r²SCAN gives ZnS in F-43m, No. 216 (under uniaxial tension along [110], all other stress components relaxed) a lowest phonon frequency at 20% tensile strain (small-supercell wavevectors, translational modes excluded, negative if imaginary) of 1.81 THz.
r²SCAN predicts that HfB2 in P6/mmm (AlB2-type structure, in shear on (0001) along [1-100], other stresses relaxed) (remark: past the first instability in r2SCAN) has a lowest vibrational frequency of a small supercell strained 24.5% in shear (rigid translations removed, imaginary shown as negative) of -1.65 THz.
r2SCAN+rVV10 gives C in P63/mmc, No. 194 (graphite-like structure, under pure shear stress on (10-10) along [-12-10]) (remark: past the first instability in r2SCAN+rVV10) a lowest vibrational frequency of a small supercell strained 1.4% in shear (rigid translations removed, imaginary shown as negative) of 1.28 THz, a lowest vibrational frequency of a small supercell strained 3.5% in shear (rigid translations removed, imaginary shown as negative) of 1.22 THz, a lowest vibrational frequency of a small supercell strained 7% in shear (rigid translations removed, imaginary shown as negative) of 1.14 THz, a lowest vibrational frequency of a small supercell strained 14% in shear (rigid translations removed, imaginary shown as negative) of 0.90 THz, a lowest vibrational frequency of a small supercell strained 21% in shear (rigid translations removed, imaginary shown as negative) of 0.53 THz and a lowest vibrational frequency of a small supercell strained 28% in shear (rigid translations removed, imaginary shown as negative) of -4.68 THz.